DFT results

crystal, system, theory, remark, outgoing kinetic energy of the scattered xenon projectile [eV], reflected Xe energy as a percentage of its incident energy [%], angle of reflection θr of Xe relative to the normal [degrees], change in flight direction of the Xe projectile on reflection [degrees]
clean (111)-oriented platinum surface, "one impact of a neutral 6.8 eV Xe atom, incident at 30° from the normal, on a line that passes 0.39 Å from Pt at the top and 0.99 Å from Pt 2.3 Å below the top, slab at 0 K", r2SCAN molecular dynamics, "not checked against measurements; one trajectory, not a mean", 1.94, 28.6, 28, 124